Cd$_{3}$MgTe$_{3}$S in Cm, #8
functional: PBEsol
remark: doubtful
static relative permittivity: 10.5

Cu$_{2}$GeSTeSe in P2$_{1}$, #4
functional: PBEsol
remark: without LO-TO splitting
top zone-centre optical mode: 310 1/cm

Zn$_{3}$MgS$_{3}$Se in P3m1, #156, in the unit cell of CdZn$_{3}$S$_{3}$Se
functional: HLE16
computed min. direct gap: 2.962 eV

SnAu$_{2}$BaTe$_{4}$ in I222, #23
functional: MACE-MPA-0 (machine-learned potential)
isotropic shear modulus μ (Hill approximation): 6.92 GPa
Young's modulus E in the Hill approximation: 18.59 GPa
VRH Poisson's ratio: 0.343
isotropic aggregate V$_{P}$: 2.098 km/s
S-wave velocity of the polycrystalline material: 1.027 km/s
Debye temperature (elastic): 103.3 K